compound & symmetry & system & theory & ¹³C isotropic hyperfine parameter a_iso [MHz] & dipolar ¹³C hyperfine coupling constant T (A∥ = a_iso + 2T) [MHz] & net spin within the atom's Voronoi cell [electrons] & s-orbital spin population in the atom's PAW sphere [electrons] & net p-electron spin within the atom's projector augmented-wave sphere [electrons] \\
\hline
4H-SiC & P63mc & W on Si's site, 4H polytype, charge 0, spin 1, on the quasi-cubic site of Si, about C3v symmetry, nucleus: C with 4 Si at 1.88 to 1.89 Å, 4.88 Å from the atom with the most spin, mean of 3 alike & hybrid DFT (HSE06) & 2.04 & 0.36 & 0.005 & 0.001 & 0.002 \\